Crystal & Symmetry & Method & Formation energy per atom [eV atom⁻¹] \\
\hline
TiAlCo4 & F-43m & DFT (PBE) & -0.30 \\